{"compound": "monoclinic ZrO2", "space_group": "P21/c", "system": "C on O's site next to interstitial H, charge +1, on the O site with 3 Zr at 2.05 to 2.16 Å", "method": "r2SCAN", "remark": "such values missed their lab check, which had only other elements", "initial-state Zr 3d BE shift vs. pristine bulk (one atom at 2.3 Å from the defect center, lower-valued of 2 distinct environments there) [eV]": -0.35, "Zr 3d BE shift vs. defect-free bulk in the initial-state approximation (single atom 2.3 Å from the defect centre, higher-valued of 2 environments at this distance) [eV]": -0.21, "initial-state ΔBE(Zr 3d) vs. defect-free crystal (single atom at r = 2.8 Å from defect center) [eV]": 0.28, "initial-state ΔBE(Zr 3d) vs. defect-free crystal (single atom at r = 3.0 Å from defect center) [eV]": 0.41, "initial-state ΔBE(Zr 3d) vs. defect-free crystal (single atom at r = 3.2 Å from defect center) [eV]": 0.27, "initial-state ΔBE(Zr 3d) vs. defect-free crystal (single atom at r = 3.6 Å from defect center) [eV]": 0.29}